Calculated properties

an O vacancy with added NH near the interface of amorphous SiO2 on amorphous InGaZnO4 (model 2), 2.3 Å into the amorphous InGaZnO4 from interface 1; HISS (remark: one site in one model; a metastable level in HSE06; the passivant doesn't stay bonded at the defect; includes a wider rearrangement of the stack; the same calculation in HSE06 missed its lab check); Fermi level above the amorphous InGaZnO4 VBM at which charge states +1 and 0 have equal formation energy: 1.42 eV
oxygen-vacancy–nitrogen complex near the interface of an amorphous Al2O3 film on amorphous InGaZnO4, 2.5 Å into the a-InGaZnO4 from interface 2; TASK (remark: one site in one model; includes a wider rearrangement of the stack; an unsure charge correction; the same calculation in HSE06 missed its lab check); Fermi level above the amorphous InGaZnO4 VBM at which charge states +3 and +2 have equal formation energy: 1.13 eV
interstitial O near the interface of amorphous HfO2 on amorphous InGaZnO4, 1.4 Å into the amorphous InGaZnO4 from interface 1, bonded to 1 O at charge +2, bonded to 1 Ga + 3 Zn at charge -2; TASK (remark: one site in one model; one charge is only metastable; the glass itself may hold the carrier; the defect moves or rebonds away from this site; the same calculation in HSE06 missed its lab check); Fermi level above the amorphous InGaZnO4 VBM at which charge states +1 and 0 have equal formation energy: -0.13 eV